First-principles data

formula & symmetry & functional & result \\
\hline
orthorhombic nickel(II) metavanadate & Amm2 & r2SCAN+U & effective mass of electrons 2.90 m_e \\
rhombohedral Pu$_4$KBr$_8$ & R$\bar{3}$m & r2SCAN+rVV10 & m$_e$* (DOS) 15 m_e; effective conduction band density of states (300 K) 1.4e+21 per cm³; energy of the next same-spin conduction band above the lowest conduction band 0.00 eV; hole DOS effective mass 15 m_e; valence band effective density of states N$_v$ at 300 K 1.5e+21 per cm³; spacing between the uppermost valence band and the next one of like spin 0.30 eV \\
Y2Rh2Ge & C2/c & r²SCAN & L* (CIELAB colour) 76; a* value 0.00; b* 2; CIELAB chroma 2 \\
tetragonal Al$_3$HfSc$_4$ & P4/mmm & r²SCAN & minimum Sc–Al interatomic distance 2.93 angstrom; minimum Sc–Hf interatomic distance 3.14 angstrom \\